Compound	Symmetry	Functional	Shortest N nearest-neighbour distance [Å]	Maximum distance from N to its first-shell neighbors [Å]
ScInGa2N4	P2/m	r2SCAN	2.125	2.286
monoclinic Ga3GeCN3	Pm, #6	r2SCAN	1.903	1.981